DFT results

According to PBEsol ΔSCF on r²SCAN+rVV10 geometries, a surface Ge atom (bonded to H and 2 Si, and to F of the adsorbate; level with the adsorbate-free surface's top heavy atom) beside reacted XeF2 (split into Xe (with no bond to the surface), F (on Si) and F (on Ge)) on Si0.5Ge0.5(100)-(2×1):H with one H per dimer atom (coverage 0.82 per nm²) (remark: its lab check passed, but had no case like this; one random arrangement of the alloy; a 3p hole stands in for the 3d one; other products may be lower) has a binding energy Eb of the germanium 3d5/2 level with respect to the vacuum level of the surface without adsorbates (calibrated to one measured line) of 34.63 eV and a Ge 3d5/2 relative binding energy (substrate line set to zero) of 0.94 eV.